r²SCAN with HSE06 band edges run on rhombohedral zinc hexafluorotitanate in R-3, Zn-on-Ti antisite (ZnTi) (remark: further charges may be stable) finished: PL band width W(300 K) for electron capture by the -1 state = 0.70 eV
r²SCAN+rVV10 with HSE06 band edges run on monoclinic Sr2Si2Se5 in P2_1/c, P-on-Se substitution (PSe), site 4e at 0.09 0.08 0.94 finished: PL band width W(300 K) for electron capture by the 0 state = 0.37 eV
r²SCAN with HSE06 band edges run on tetragonal Li8N2Se in I4_1md, F-on-Se substitution (FSe) finished: FWHM at 300 K of the luminescence from hole capture by a centre of charge 0 = 0.50 eV
r²SCAN with HSE06 band edges run on orthorhombic BaNdGaO4 in P2_12_12_1, N-on-O substitution (NO), site 4a at 0.16 0.75 0.47 finished: PL band width W(300 K) for electron capture by the 0 state = 0.58 eV